Relaxed structures from a DFT study of ZrCl4 adsorbed on α-cristobalite SiO2(101) with 4.9 NH2 per nm²

They can include metastable forms and reference structures, such as a clean host or a free molecule. Learned potentials proposed many of the starting structures, and made any amorphous part.

A slab (Cl4H24N8O56Si32Zr), relaxed in r2SCAN+rVV10 with the first 40 atoms held:
125
Lattice="12.8567 0 0 -2.0524 12.6918 0 0 0 30" pbc="T T F"
H 7.08 2.814 5
H 3.353 5.987 5
H -0.375 9.16 5
H 8.755 12.333 5
H 1.73 0.184 5.474
H 10.859 3.357 5.474
H 7.132 6.53 5.474
H 3.405 9.703 5.474
O 5.86 1.102 6.332
O 2.133 4.275 6.332
O 11.262 7.448 6.332
O 7.535 10.621 6.332
Si 6.589 2.542 6.355
Si 2.862 5.715 6.355
Si -0.866 8.888 6.355
Si 8.264 12.061 6.355
Si 2.254 0.294 6.843
O 9.267 0.518 6.773
Si 11.383 3.467 6.843
O 5.539 3.691 6.773
Si 7.656 6.64 6.843
O 1.812 6.864 6.773
Si 3.929 9.813 6.843
O 10.941 10.037 6.773
O 0 2.816 6.898
O 9.129 5.989 6.898
O 5.402 9.162 6.898
O 1.675 12.335 6.898
Si 5.232 0.017 7.345
O 2.383 1.84 7.29
Si 1.505 3.19 7.345
O 11.512 5.013 7.29
Si 10.634 6.363 7.345
O 7.785 8.186 7.29
Si 6.907 9.536 7.345
O 4.058 11.358 7.29
O 7.806 2.577 7.414
O 4.078 5.75 7.414
O 0.351 8.923 7.414
O 9.48 12.096 7.414
Si 9.1 1.72 7.849
O 10.409 2.671 7.866
Si 5.378 4.891 7.852
O 6.682 5.846 7.864
Si 1.648 8.067 7.852
O 2.955 9.014 7.868
Si 10.778 11.239 7.851
O -0.776 12.194 7.863
O 5.284 0.662 8.818
O 1.537 3.811 8.836
O 10.676 6.999 8.824
O 6.949 10.166 8.826
O 8.865 1.165 9.346
O 5.187 4.313 9.347
O 10.575 10.673 9.347
O 1.442 7.513 9.367
Si 4.676 0.416 10.287
O 0.119 2.179 10.338
Si 0.966 3.552 10.315
O 9.324 5.34 10.34
Si 10.059 6.777 10.291
O 5.577 8.513 10.329
Si 6.347 9.935 10.303
O 1.823 11.703 10.281
O 3.657 1.617 10.634
O 9.054 7.976 10.643
O 5.326 11.139 10.634
O -0.015 4.794 10.695
Si 9.447 1.308 10.845
Si 2.063 7.739 10.844
O 10.921 0.652 10.902
Si 5.76 4.482 10.853
O -0.231 10.196 10.946
Si -1.705 10.838 10.851
O 7.242 3.852 10.974
O 3.501 7.049 10.974
O 9.601 2.857 11.311
O 5.858 6.035 11.281
O 2.151 9.276 11.293
O -1.584 12.401 11.279
O 5.863 0.426 11.38
Si 12.422 1.046 11.36
O 2.144 3.559 11.409
Si 8.759 4.245 11.396
O 11.287 6.808 11.36
Si 5.035 7.424 11.401
O 7.537 9.956 11.394
Si 1.273 10.645 11.379
Si -0.255 5.985 11.734
Si 3.476 2.721 11.812
Si 8.849 9.1 11.813
Si 5.114 12.25 11.805
O 8.471 0.527 11.869
O 4.78 3.678 11.855
O 1.042 6.975 11.909
O 10.145 10.071 11.853
N 1.47 11.333 12.912
N 12.516 1.661 12.962
N 8.996 4.907 12.954
N 5.258 8.058 12.96
H 1.28 12.323 13.048
H 8.774 5.894 13.075
H 5.041 9.042 13.096
H 11.754 2.275 13.223
N 3.242 1.965 13.322
N 8.614 8.349 13.316
N 4.866 11.514 13.312
N -0.387 5.416 13.388
H 0.027 4.496 13.528
H 7.657 8.272 13.638
H 3.906 11.375 13.604
H 12.62 0.961 13.685
H 2.309 2.059 13.702
H 8.645 4.387 13.746
H 11.501 5.387 13.704
H 4.866 7.529 13.729
H 1.226 10.794 13.73
H 3.922 2.158 14.042
Cl 2.767 5.382 14.09
Cl -0.796 8.508 14.069
H 9.272 8.505 14.064
H 5.481 11.691 14.088
Zr 1.03 6.995 14.506
Cl 2.564 8.771 14.935
Cl 0.356 6.235 16.613

A slab (Cl4H24N8O56Si32Zr), relaxed in r2SCAN+rVV10 with the first 40 atoms held:
125
Lattice="12.8567 0 0 -2.0524 12.6918 0 0 0 30" pbc="T T F"
H 7.08 2.814 5
H 3.353 5.987 5
H -0.375 9.16 5
H 8.755 12.333 5
H 1.73 0.184 5.474
H 10.859 3.357 5.474
H 7.132 6.53 5.474
H 3.405 9.703 5.474
O 5.86 1.102 6.332
O 2.133 4.275 6.332
O 11.262 7.448 6.332
O 7.535 10.621 6.332
Si 6.589 2.542 6.355
Si 2.862 5.715 6.355
Si -0.866 8.888 6.355
Si 8.264 12.061 6.355
Si 2.254 0.294 6.843
O 9.267 0.518 6.773
Si 11.383 3.467 6.843
O 5.539 3.691 6.773
Si 7.656 6.64 6.843
O 1.812 6.864 6.773
Si 3.929 9.813 6.843
O 10.941 10.037 6.773
O 0 2.816 6.898
O 9.129 5.989 6.898
O 5.402 9.162 6.898
O 1.675 12.335 6.898
Si 5.232 0.017 7.345
O 2.383 1.84 7.29
Si 1.505 3.19 7.345
O 11.512 5.013 7.29
Si 10.634 6.363 7.345
O 7.785 8.186 7.29
Si 6.907 9.536 7.345
O 4.058 11.358 7.29
O 7.806 2.577 7.414
O 4.078 5.75 7.414
O 0.351 8.923 7.414
O 9.48 12.096 7.414
Si 9.1 1.72 7.849
O 10.409 2.671 7.866
Si 5.378 4.891 7.852
O 6.681 5.846 7.864
Si 1.648 8.066 7.852
O 2.955 9.014 7.868
Si 10.778 11.239 7.85
O -0.776 12.194 7.863
O 5.284 0.66 8.819
O 1.537 3.81 8.837
O 10.675 7.001 8.823
O 6.948 10.167 8.826
O 8.863 1.166 9.346
O 5.187 4.314 9.347
O 10.572 10.673 9.346
O 1.441 7.512 9.367
Si 4.676 0.416 10.288
O 0.12 2.177 10.339
Si 0.964 3.551 10.316
O 9.323 5.34 10.337
Si 10.057 6.777 10.29
O 5.575 8.513 10.327
Si 6.346 9.935 10.303
O 1.821 11.705 10.283
O 3.661 1.619 10.634
O 9.051 7.975 10.642
O 5.325 11.139 10.635
O -0.016 4.793 10.694
Si 9.446 1.309 10.844
Si 2.061 7.738 10.845
O 10.92 0.653 10.901
Si 5.759 4.484 10.853
O -0.233 10.193 10.943
Si -1.707 10.836 10.85
O 7.241 3.854 10.976
O 3.5 7.048 10.977
O 9.599 2.858 11.311
O 5.858 6.037 11.281
O 2.15 9.276 11.292
O -1.585 12.4 11.279
O 5.862 0.425 11.382
Si 12.421 1.044 11.362
O 2.141 3.558 11.411
Si 8.758 4.247 11.395
O 11.285 6.808 11.358
Si 5.033 7.425 11.401
O 7.536 9.956 11.394
Si 1.27 10.644 11.379
Si -0.258 5.984 11.733
Si 3.475 2.722 11.812
Si 8.847 9.099 11.813
Si 5.114 12.25 11.806
O 8.471 0.527 11.869
O 4.778 3.682 11.855
O 1.04 6.974 11.909
O 10.143 10.07 11.852
N 1.462 11.33 12.913
N 12.512 1.657 12.965
N 8.996 4.912 12.951
N 5.259 8.061 12.959
H 1.261 12.317 13.05
H 8.772 5.898 13.071
H 5.041 9.046 13.093
H 11.734 2.244 13.239
N 3.238 1.966 13.322
N 8.61 8.348 13.315
N 4.866 11.515 13.313
N -0.395 5.415 13.386
H 0.01 4.49 13.525
H 7.652 8.271 13.635
H 3.907 11.377 13.608
H 12.652 0.958 13.683
H 2.317 2.096 13.719
H 8.643 4.393 13.744
H 11.491 5.392 13.698
H 4.867 7.534 13.729
H 1.215 10.786 13.729
H 3.937 2.128 14.032
Cl 2.754 5.371 14.097
Cl -0.806 8.502 14.071
H 9.269 8.498 14.063
H 5.486 11.683 14.087
Zr 1.02 6.989 14.507
Cl 2.558 8.764 14.926
Cl 0.348 6.235 16.617

A slab (H24N8O56Si32), relaxed in r2SCAN+rVV10 with the first 40 atoms held:
120
Lattice="12.8567 0 0 -2.0524 12.6918 0 0 0 26" pbc="T T F"
H 7.08 2.814 5
H 3.353 5.987 5
H -0.375 9.16 5
H 8.755 12.333 5
H 1.73 0.184 5.474
H 10.859 3.357 5.474
H 7.132 6.53 5.474
H 3.405 9.703 5.474
O 5.86 1.102 6.332
O 2.133 4.275 6.332
O 11.262 7.448 6.332
O 7.535 10.621 6.332
Si 6.589 2.542 6.355
Si 2.862 5.715 6.355
Si -0.866 8.888 6.355
Si 8.264 12.061 6.355
Si 2.254 0.294 6.843
O 9.267 0.518 6.773
Si 11.383 3.467 6.843
O 5.539 3.691 6.773
Si 7.656 6.64 6.843
O 1.812 6.864 6.773
Si 3.929 9.813 6.843
O 10.941 10.037 6.773
O 0 2.816 6.898
O 9.129 5.989 6.898
O 5.402 9.162 6.898
O 1.675 12.335 6.898
Si 5.232 0.017 7.345
O 2.383 1.84 7.29
Si 1.505 3.19 7.345
O 11.512 5.013 7.29
Si 10.634 6.363 7.345
O 7.785 8.186 7.29
Si 6.907 9.536 7.345
O 4.058 11.358 7.29
O 7.806 2.577 7.414
O 4.078 5.75 7.414
O 0.351 8.923 7.414
O 9.48 12.096 7.414
Si 5.373 4.89 7.845
Si 10.778 11.241 7.845
Si 9.103 1.719 7.851
O 10.408 2.674 7.865
O 6.68 5.842 7.866
Si 1.651 8.065 7.854
O 2.954 9.02 7.865
O -0.773 12.192 7.865
O 5.269 0.654 8.823
O 1.544 3.826 8.825
O 10.656 6.99 8.835
O 6.951 10.156 8.836
O 8.902 1.151 9.348
O 5.142 4.29 9.324
O 10.566 10.672 9.339
O 1.472 7.502 9.361
Si 4.668 0.437 10.3
O 0.148 2.189 10.326
Si 0.941 3.598 10.298
O 9.282 5.321 10.328
Si 10.064 6.736 10.309
O 5.605 8.491 10.335
Si 6.337 9.933 10.31
O 1.835 11.712 10.338
O 3.646 1.642 10.63
O -0.073 4.807 10.637
O 5.323 11.135 10.646
O 9.045 7.926 10.704
Si 5.739 4.471 10.813
Si -1.715 10.859 10.837
Si 9.464 1.298 10.857
O 7.205 3.803 10.901
Si 2.012 7.689 10.876
O 10.943 0.663 10.969
O -0.249 10.202 10.952
O 3.485 7.053 11.054
O 5.888 6.034 11.191
O 9.585 2.854 11.307
O 2.105 9.241 11.311
O -1.59 12.41 11.276
O 5.867 0.477 11.381
Si 12.457 1.087 11.378
O 2.13 3.618 11.391
Si 8.707 4.21 11.357
O 11.252 6.764 11.405
Si 5.03 7.401 11.386
O 7.528 9.966 11.418
Si 1.261 10.621 11.387
Si 3.446 2.759 11.794
Si -0.279 5.918 11.803
Si 8.844 9.104 11.794
O 10.132 10.086 11.839
Si 5.094 12.264 11.806
O 8.472 0.512 11.857
O 4.751 3.723 11.857
O 1.012 6.895 11.876
N -0.198 1.74 12.943
N 8.832 4.858 12.942
N 1.428 11.286 12.947
N 5.183 8.016 12.971
H -0.395 2.729 13.065
H 8.327 5.726 13.088
H 1.245 12.279 13.065
N 3.197 2.022 13.307
N -0.53 5.178 13.317
H 6.126 8.018 13.344
N 8.563 8.375 13.326
N 4.756 11.611 13.335
H 3.763 11.427 13.454
H 2.236 1.948 13.616
H 11.364 5.101 13.621
H 9.317 7.774 13.638
H 5.261 10.769 13.579
H 12.289 1.218 13.724
H 8.6 4.219 13.691
H 4.537 7.669 13.665
H 1.074 10.77 13.739
H 3.837 2.185 14.067
H 0.095 5.369 14.083
H 8.351 9.02 14.077
